First-principles data

Crystal & Functional & Remark & Standard deviation over sites of the Fermi level, counted upwards from the conduction band minimum, at which the ion takes two electrons and parts into a neutral O vacancy and a distant ion (charge +1) [eV] \\
\hline
Cl on O's site in amorphous In-Zn oxide (In:Zn = 1:2) & DFT-HSE06 & a learned potential made the glass; not checked against measurements; the sites that gave a value needn't be typical; some of the neutral vacancies are shallow in r2SCAN, and may ionise in a larger cell & 0.19 \\
a-InGaZnO (In:Ga:Zn = 4:2:3) with one O atom replaced by F & DD-PBE0 & a learned potential made the glass; not checked against measurements; some of the neutral vacancies are shallow in r2SCAN, and may ionise in a larger cell & 0.15 \\
a-InGaZnO (In:Ga:Zn = 1:2:1) with one O atom replaced by F & HSE06 (relaxed in HSE06) & a learned potential made the glass; not checked against measurements; the sites that gave a value needn't be typical & 0.24 \\
Cl on O's site in amorphous Ga-Zn oxide (Ga:Zn = 2:1) & HSE06 (relaxed in HSE06) & a learned potential made the glass; not checked against measurements & 0.37 \\
F_O in low-density a-InGaZnO$_4$ (5.24 g/cm³) & DFT-HSE06 & a learned potential made the glass; not checked against measurements & 0.19 \\
a-InGaZnO (In:Ga:Zn = 2:1:1) with one O atom replaced by Cl & HISS & a learned potential made the glass; not checked against measurements; the sites that gave a value needn't be typical & 0.22 \\
a-InGaZnO (In:Ga:Zn = 2:3:1) with one O atom replaced by Cl & DFT-r2SCAN & a learned potential made the glass; not checked against measurements; the sites that gave a value needn't be typical & 0.44 \\